Simulation summary

Q: What does PET-OMat-S (machine-learned potential) give for Sc$_2$S$_3$ (Fddd) (1 GPa)?
A: The volume is 21.2 Å³ per atom.